- Cs2NaH [R-3m]: r²SCAN+rVV10 volume 48.5 Å³/atom
- monoclinic CuAs$_{2}$O$_{6}$ [No. 12], start: HSE06: spin-polarised G0W0 from HSE06 (with r²SCAN+U's spin-orbit coupling added) band gap by G0W0 from HSE06 with spin-orbit coupling 5.05 eV, splitting of the conduction edge between the spins by G0W0 from HSE06 with spin-orbit coupling 0.00 eV, margin from the conduction edge up to the lowest empty d level by G0W0 from HSE06 with spin-orbit coupling 0.00 eV
- (010)-oriented monoclinic Cr$_{16}$GaCd$_{6}$GeAsS$_{31}$ surface [No. 8]: r²SCAN (remark: may be polar) surface energy 0.90 J/m2
- monoclinic Nb$_{2}$MnNiCa$_{2}$Sr$_{2}$O$_{12}$ [No. 9]: r²SCAN volume 11.9 Å³/atom